First-principles data

| Formula | Symmetry | Case | expt. | Functional | Remark | Result |
|---|---|---|---|---|---|---|
| Tl3TaS4 | I-43m | - | band gap = 2.6 eV | HSE06 | - | calculated least direct gap 3.37 eV |
| Li6FeCl8 | Fm-3m | - | - | r2SCAN+U | - | calculated band gap 3.27 eV |
| K2S3O10 | C2 | - | - | PBE | - | net magnetic moment 0.00 μB per atom |
| Cs5BiO5 | P1 | no spin | - | r2SCAN | - | density 5.56 g/cm³; cohesive energy 3.16 eV/atom |
| Cs2CaMoF6 | Fm-3m | - | - | r2SCAN | - | net magnetic moment 0.00 μB per atom |
| Eu(N3)F | Cmcm | - | - | r2SCAN | - | formation energy -1.30 eV per atom |
| La2Lu4O9 | C2/m | - | - | r2SCAN | - | density 8.72 g/cm³; energy above competing phases 87 meV/atom; cohesive energy 7.11 eV/atom |
| InAlS3 | P61 | - | - | HSEsol | - | formation energy -0.96 eV per atom |
| KTiCl3 | C2/m | - | - | r2SCAN+U+rVV10 | - | net magnetic moment 0.00 μB per atom |
| Tl5Tm2Bi3Te10 | Cmcm | - | - | r2SCAN+rVV10 | - | volume 34.4 Å³ per atom |
| CaCu3Co4O12 | Immm | - | - | r2SCAN | the magnetic order is undecided | net magnetic moment 0.05 μB per atom |
| CsSmS2 | R-3m | - | - | r2SCAN+rVV10 | - | formation energy -2.15 eV per atom |
| SrMnP2 | P21/m | - | - | r2SCAN | - | volume 21.6 Å³ per atom |
| Ba2NCl | R-3m | - | - | r2SCAN+rVV10 | - | formation energy -1.66 eV per atom |
| Hf6NiSb2 | P-62m | - | - | r2SCAN | - | bulk modulus 133 GPa |
| Co6RhPd | P-6m2 | transition: Curie | - | PBE force theorem, mean field | - | mean-field Curie temperature by the force theorem 1628 K |
| YCo5 | P6/mmm | transition: Curie | - | PBE force theorem | - | Curie-Weiss temperature by the force theorem 1288 K; magnon bandwidth by the force theorem 651 meV; spin-wave stiffness by the force theorem 663 meV Å² |
| Cs2HgCdF6 | Fm-3m | - | - | DD-r2SCANH with spin-orbit coupling | - | calculated band gap 6.09 eV |
| ThNi5H6 | P3m1 | - | - | r2SCAN | - | formation energy -0.24 eV per atom |
| ScAl3O6 | R32 | - | - | r2SCAN | - | calculated least direct gap 5.61 eV |
| Cs2NiTcO6 | P-1 | - | - | r2SCAN+U | - | density 4.15 g/cm³; energy above competing phases 63 meV/atom |
| MgPo | Fm-3m | - | - | HSEsol | - | calculated band gap 0.49 eV |
| TlVBr3 | P63/mmc | - | - | r2SCAN+U | - | formation energy -1.11 eV per atom |
| ordered Rb0.5Li0.5HgBr3 | P1 | - | - | r2SCAN+rVV10 | - | bulk modulus 14 GPa |